First-principles data

According to optB88-vdW on rev-vdW-DF2 geometries, an ordered monolayer of the carboxylic acid C12H22O2 (R-COOH → RCOO* + ½ H2, R = undec-10-enyl) on (111) face of bare iridium (4.49 molecules per nm², 2 per cell) (remark: not checked against measurements; noisy by about 0.05 eV) has a work function of the unfunctionalized surface of 5.77 eV.
At the optB88-vdW on rev-vdW-DF2 geometries level, an ordered monolayer of the phosphonic acid C18H39O3P (R-PO(OH)2 → RPO3H* + ½ H2, R = octadecyl) on (111) face of bare rhodium (4.02 molecules per nm², 1 per cell) (remark: not checked against measurements; noisy by about 0.05 eV) shows a work function of the unfunctionalized surface of 5.46 eV.
According to optB88-vdW on rev-vdW-DF2 geometries, an ordered monolayer of the phosphonic acid C7H9O3P (R-PO(OH)2 → RPO3H* + ½ H2, R = benzyl) on (110) face of bare tungsten (4.72 molecules per nm², 2 per cell) (remark: not checked against measurements; noisy by about 0.05 eV) has a work function of the unfunctionalized surface of 5.06 eV.